Calculated properties

stishovite (silicon dioxide) by PBE+D3(BJ) (remark: doubtful: it includes the strain energy of another functional's geometry) => energy of formation -2.65 eV/atom; vs observed: formation enthalpy = -874.4 kJ/mol (stishovite, 298 K)